cubic Mn$_3$Co$_2$ (space group P4$_1$32, cubic) by r2SCAN meta-GGA → G 56 GPa, modulus of elasticity 146 GPa
Nb2BS (space group P63/mmc) by r2SCAN meta-GGA → G 126 GPa, modulus of elasticity 309 GPa
alpha-Cd3P2 (space group P42/nmc) by r2SCAN+rVV10 → G 24 GPa, modulus of elasticity 64 GPa; vs measured: Young's modulus = 81 GPa (polycrystal, ultrasonic wave velocities)
rocksalt indium(III) arsenide (space group Fm-3m, cubic) by r2SCAN meta-GGA → G 33 GPa, modulus of elasticity 85 GPa; vs measured: InAs (F-43m): Young's modulus = 74 GPa; InAs (zincblende, F-43m): shear modulus = 31.4 GPa (isotropic polycrystal average)
monoclinic Li$_3$Zn$_2$SbO$_6$ (space group C2/m, monoclinic) by r2SCAN meta-GGA → G 61 GPa, modulus of elasticity 155 GPa
InNbS2 (space group P-6m2) by r2SCAN meta-GGA → G 33 GPa, modulus of elasticity 82 GPa
monoclinic Hf$_3$ZrN$_2$ (space group Pm, monoclinic) by r2SCAN meta-GGA → G 112 GPa, modulus of elasticity 281 GPa
monoclinic Sc$_2$Sn$_2$O$_7$ (space group P2$_1$/m, monoclinic) by r2SCAN+rVV10 → G 37 GPa, modulus of elasticity 94 GPa